Calculated properties

crystal, system, functional, remark, E_B(In 3d5/2) − E_B(substrate In 3d5/2) [eV]
hydroxylated bixbyite In2O3(111) surface with 3.4 bridging OH groups per nm², "surface In atom (bonded to 5 O, and to O of the adsorbate; 1.3 Å below the adsorbate-free surface's top heavy atom; one of 3 alike) beside the adsorbed product of the step OH* + H2O2 → OOH* + H2O, coverage 0.56 × 10¹⁴ cm⁻²", PBEsol ΔSCF on r²SCAN+rVV10 geometries, the product may have lower forms, 0.40